Computed values

Within transition-state theory on optB88-vdW//r²SCAN+rVV10 (no better than guessing on published processes), the initial uptake of RuO4 after the inhibitor 1,3-dimethylimidazol-2-ylidene (100 Pa; a full layer wherever it stays) on clean Ru(0001) surface versus an a-SiO₂ surface with 4.1 OH groups per nm² (precursor gas at 10 Pa) (remark: r2SCAN+rVV10 missed its lab check on sticking probabilities; first steps on ideal surfaces, not a film's selectivity; one patch of a glass that a learned potential made; the slab has a lower form; this approach missed its lab check on selectivity; uptake on Ru(0001) may be too high; uptake on SiO2 may be too high) is found to have a log10 of the uptake selectivity for Ru(0001) over SiO₂ (ratio of rates) at 150 °C of 9.3, a log10 of the uptake selectivity for Ru(0001) over SiO₂ (ratio of rates) at 250 °C of 8.2 and a log10 of the uptake selectivity for Ru(0001) over SiO₂ (ratio of rates) at 350 °C of 7.5.